DFT results

- wurtzite aluminium nitride, Y-for-Al substitution adjacent to a N self-interstitial, charge +2, spin 1/2, about C1 symmetry, nucleus: Al with 4 N at 1.82 to 1.96 Å, 2.79 Å from the atom with the most spin: HSE06 (remark: the isotropic part lacks core polarization) ²⁷Al principal hyperfine constant Aii (smallest in magnitude) 18.7 MHz, principal ²⁷Al hyperfine coupling of second-largest magnitude 19.0 MHz, aluminum-27 A-tensor principal value with the largest magnitude 41.4 MHz
- PF3 on Rh(100): r2SCAN+rVV10//rev-vdW-DF2 (remark: the same calculation in rev-vdW-DF2 missed its lab check) surface binding energy of the adsorbate, Eb (negative if bound) -2.31 eV, formation energy relative to HF(g), PH3(g) and H2(g) -3.71 eV
- amorphous In-Ga-Zn-O (In:Ga:Zn = 3:1:1), Zn atom (bonded to 4 O; 2.32 Å from the defect) at an O vacancy holding two H (charge 0; as two H on metals; the missing O was bonded to 1 In and 2 Ga; nearest metals Ga at 2.0 Å, Ga at 2.2 Å, In at 2.7 Å, In at 3.4 Å and In at 3.6 Å): r2SCAN (remark: not checked against measurements; a learned potential made the glass; with the core hole its sign may differ) initial-state ΔBE(Zn 1s) vs. the Zn mean in the defect-free film -0.01 eV, initial-state zinc 1s core-electron binding energy minus that of the same atom without the defect 0.25 eV
- monoclinic HfO2 [P21/c], Si on Hf's site next to interstitial Cu, charge +1: r2SCAN q_Bader(O) for one atom 3.0 Å from the defect center -1.32 e, q_Bader(O) for one atom 3.1 Å from the defect center -1.31 e, q_Bader(Hf) for one atom 3.2 Å from the defect center 2.64 e, average Bader charge of 2 Hf atoms 3.4 Å from the defect center 2.67 e, q_Bader(Hf) for one atom 3.6 Å from the defect center 2.65 e, q_Bader(Hf) for one atom 3.9 Å from the defect center 2.65 e
- hydroxylated tetragonal SrTiO3(001), SrO-ended, with 3.3 OH that bridge two Sr and 3.3 lattice OH per nm², band of the Ti-O stretch of OH bonded to two Sr and Ti (mixed with the symmetric Sr-O stretch of OH bonded to two Sr and Ti; skeletal bend at OH bonded to two Sr and Ti; 3 modes per cell), 1.2 nm² cell: r2SCAN+rVV10 (remark: the real surface's full reconstruction is left out; less sure, as it couples to atoms that were held) relative contribution of the named vibration to the band 45 %
- HfZrO4 (hafnium zirconate) [Pc, no. 7], Si-for-Hf substitution adjacent to a Si-for-Hf substitution, ordered alloy, lowest-energy configuration for each charge state: r2SCAN (remark: not checked against measurements) lowest eigenvalue of the elastic dipole tensor in charge state 0 (positive for lattice expansion) -27.6 eV, second-largest principal component of the elastic dipole tensor for charge state 0 (positive if the defect expands the lattice) -14.4 eV, largest eigenvalue of the defect force-dipole tensor at charge 0 (positive when the defect expands the lattice) 7.2 eV
- 4-atom Nb cluster on the bare RuAl(110) surface, unreacted on the surface: r2SCAN+rVV10 (remark: this method missed its lab check; the slab's magnetism may be an artefact) flat-lying to heaped or upright conversion energy 2.17 eV
- gas-phase dissociative electron attachment e⁻ + MnCp(CO)(N2) → MnCp(N2)⁻ (as loosely held pieces) + CO: ωB97M-V//ωB97X-D3(BJ) (remark: not checked against measurements; a ground state's spin is unsure) minimum energy thermochemically required for the reaction at 0 K -0.04 eV